orthorhombic PdCo$_{2}$Ti$_{3}$Si$_{3}$ (space group No. 38) by BLYP => ΔE$_{f}$ -0.62 eV per atom
orthorhombic cadmium(II) fluoride (CdF$_{2}$) (space group No. 62), keeping the CaF$_{2}$ lattice by PBEsol => conduction-band effective mass 0.32 m_e [expt.: unstrained CdF2 (Fm-3m): electron mass 0.4 m_e]